Simulation summary

We ran r²SCAN on the neutral point defect Ar<sub>i</sub> in TaSe<sub>4</sub> in C2/c, No. 15 (30-atom supercell) and found that its average DOS within approximately ±0.4 eV of the Fermi level is 0.227 states/eV per atom.
When Ag substituting for Mg in AlB2-type MgB2 in P6/mmm (1 in 24) is calculated with HISS, the average DOS within approximately ±0.4 eV of the Fermi level is 0.164 states/eV per atom.
When Mn substituting for Mg in MgCu2 in P63/mmc (1 in 12) is calculated with PBEsol, the average DOS within approximately ±0.4 eV of the Fermi level is 0.401 states/eV per atom, the spin polarization near the Fermi level is -7.88 %, the total magnetic moment per cell is 4.293 μ_B and the maximum local spin moment is 3.954 μ_B.
When the point defect C<sub>O</sub> in α-SnO (substitution level 1/16) is calculated with optB86b-vdW (remark: doubtful: the average over energy may be far from the value at the Fermi level itself, and can even change the other way), the average DOS within approximately ±0.4 eV of the Fermi level is 0.119 states/eV per atom.
We ran PBEsol on the neutral point defect V<sub>O</sub> in Sr<sub>3</sub>AlO in Pm-3m, No. 221 (40-atom supercell) and found that its average DOS within approximately ±0.4 eV of the Fermi level is 0.731 states/eV per atom.
When HfZr3InBi in Amm2 is calculated with PBEsol, the average DOS within approximately ±0.4 eV of the Fermi level is 0.875 states/eV per atom and the ΔH<sub>mix</sub> relative to Hf<sub>4</sub>InBi (Cmmm) and Zr<sub>4</sub>InBi (Cmmm) is 1.730 meV per atom.
When the point defect Ag<sub>Zn</sub> in LaZnSi in P-6m2, No. 187 (substitution level 1/8) is calculated with OFR2, the average DOS within approximately ±0.4 eV of the Fermi level is 0.624 states/eV per atom.
We ran optB88-vdW on the neutral point defect C<sub>i</sub> in RuCu<sub>2</sub>Al<sub>3</sub> in P4/mmm, No. 123 (24-atom supercell) and found that its average DOS within approximately ±0.4 eV of the Fermi level is 0.227 states/eV per atom.
When the neutral point defect Fe<sub>Al</sub> (next to 10 Fe) in Fe<sub>10</sub>GaAl<sub>5</sub> in C2, No. 5 (32-atom supercell) is calculated with HSE06 (remark: doubtful: the cells may differ in a second way, such as a distortion that only some of them made, so their differences needn't come from the stated change), the average DOS within approximately ±0.4 eV of the Fermi level is 0.297 states/eV per atom, the spin polarization near the Fermi level is -34.80 %, the total magnetic moment per cell is 55.26 μ_B and the maximum local spin moment is 3.135 μ_B.
We ran HSE06 on the point defect Y<sub>Mo</sub> (12-fold site) in Mo<sub>3</sub>B<sub>2</sub> in P4/mbm, No. 127 (Y doping level: 4.17%) and found that its average DOS within approximately ±0.4 eV of the Fermi level is 0.385 states/eV per atom.
We ran WC on Ru<sub>3</sub>Rh<sub>2</sub>CoAl<sub>6</sub> in Immm, No. 71 and found that its average DOS within approximately ±0.4 eV of the Fermi level is 0.509 states/eV per atom.
When Ag substituting for Rh (site 1 of 2) in SrRh2 in P63/mmc (4.17% Ag) is calculated with HISS, the average DOS within approximately ±0.4 eV of the Fermi level is 0.519 states/eV per atom.
We ran HSE06 on the point defect Zn<sub>In</sub> (site 4 of 4) in In<sub>4</sub>Au<sub>3</sub>SnBi in P3m1, No. 156 (substitution level 1/16) and found that its average DOS within approximately ±0.4 eV of the Fermi level is 0.318 states/eV per atom.
We ran HSE06 on the neutral point defect Si<sub>Pt</sub> in EuPt<sub>2</sub>Si<sub>2</sub> in Fmmm, No. 69 (30-atom supercell) and found that its average DOS within approximately ±0.4 eV of the Fermi level is 0.376 states/eV per atom, its total magnetic moment per cell is 0.001 μ_B and its maximum local spin moment is 6.888 μ_B.
When Ti3Fe in C2/m is calculated with optPBE-vdW, the average DOS within approximately ±0.4 eV of the Fermi level is 1.060 states/eV per atom.
We ran r²SCAN on the point defect Zn<sub>Ni</sub> in NbNiTe<sub>5</sub> in P2<sub>1</sub>/m, No. 11 (substitution level 1/4) and found that its average DOS within approximately ±0.4 eV of the Fermi level is 0.330 states/eV per atom.